Simulation summary

According to rev-vdW-DF2, NH$_{2}$ on Al/Co-terminated CoAl(110) in the presence of preadsorbed Al(CH$_{3}$) (6.6 × 10¹⁴ cm⁻²) (slab area 0.91 × 10⁻¹⁴ cm² per cell) (remark: the layer rearranges into a higher form than its reference, and a lower one may exist) has a shortest interfacial N–Al bond, adsorbate N to surface Al of 1.96 Å, a shortest interfacial N–Co bond, adsorbate N to surface Co of 2.03 Å and a r(N–H) within the adsorbate of 1.02 Å.

At the r2SCAN+rVV10 level, pyridine adsorbed on hydroxylated α-Al2O3(0001), with 5.1 terminal OH and 5.1 bridging OH per nm² (coverage 0.73 per nm², intact) (remark: a bond of the surface opens) shows a closest bonding distance of adsorbate N to surface Al of 2.01 Å and a largest change in C–N bond distance upon adsorption of 0.011 Å.

According to rev-vdW-DF2, surface-bound HN(CH$_{3}$)$_{2}$ on aluminum-terminated NiAl(100) has a shortest interfacial N–Al bond, adsorbate N to surface Al of 2.09 Å and a r(C–N) within the adsorbate of 1.49 Å.

According to vdW-DF2, Ti(NMe2)4 adsorbed on bare Al(111) (coverage 0.91 per nm², intact) (remark: partly dissociated, with a bond stretched by over 18%) has a closest bonding distance of adsorbate N to surface Al of 1.98 Å.